{"formula": "the reaction MoO2I2* → MoOI2* + O* on Mo(110) precovered with 10.7 NH per nm²", "case": "1.12 nm² cell", "xc": "optB88-vdW//rev-vdW-DF2", "remark": "the same calculation in rev-vdW-DF2 missed its lab check on clean surfaces' barriers; the saddle has no imaginary mode on a rigid slab; the layer rearranges into a higher form than its reference, and a lower one may exist", "energy of the transition state relative to the gas-phase reactant [eV]": -2.68, "energy of the transition state less that on the clean surface, both relative to the gas [eV]": 3.07}
{"formula": "bond cleavage in H2O* yielding OH* and H* on the (211) facet of Ir after preadsorption of 1.6 C5H4Et per nm²", "case": "supercell area of 1.82 nm²", "xc": "r2SCAN+rVV10//rev-vdW-DF2", "remark": "the same calculation in rev-vdW-DF2 missed its lab check on clean surfaces' barriers; any barrier to entering the layer is left out", "energy of the transition state relative to the gas-phase reactant [eV]": -0.23}
{"formula": "the reaction CH3CH2OH* → CH3CHOH* + H* on Ru(0001) precovered with 1.9 (Cp) per nm²", "case": "1.59 nm² cell", "xc": "optB88-vdW//rev-vdW-DF2", "remark": "the same calculation in rev-vdW-DF2 missed its lab check on clean surfaces' barriers; any barrier to entering the layer is left out", "energy of the transition state relative to the gas-phase reactant [eV]": 0.08}
{"formula": "dissociation of adsorbed N₂H₄ into 2 adsorbed NH₂ on Rh(111) at a Cp precoverage of 1.3 nm⁻²", "case": "1.57 nm² cell", "xc": "optB88-vdW//rev-vdW-DF2", "remark": "the same calculation in rev-vdW-DF2 missed its lab check on clean surfaces' barriers; any barrier to entering the layer is left out", "energy of the transition state relative to the gas-phase reactant [eV]": -0.99}
{"formula": "reaction W((CH3)3CN)2(N(CH3)2)2* → W((CH3)3CN)2(CH3NCH2)(N(CH3)2)* + H* on Si-terminated tetragonal WSi2(112)", "xc": "rev-vdW-DF2", "remark": "this method missed its lab check", "energy of the transition state relative to the gas-phase reactant [eV]": -1.39}
{"formula": "reaction Ti(C6H6)2* → Ti(cyclo[CCHCHCHCHCH])(C6H6)* + H* on Si-terminated C54-TiSi2(111) precovered with 13.2 H per nm²", "case": "supercell area of 1.82 nm²", "xc": "r2SCAN+rVV10//rev-vdW-DF2", "remark": "the same calculation in rev-vdW-DF2 missed its lab check on clean surfaces' barriers; the layer has a lower arrangement that the search missed; the surface itself rearranges; counts from the reactant's rearranged layer; the search may have missed a lower arrangement of the layer; may include a further rebuilding of the surface; any barrier to entering the layer is left out", "energy of the transition state relative to the gas-phase reactant [eV]": 0.23}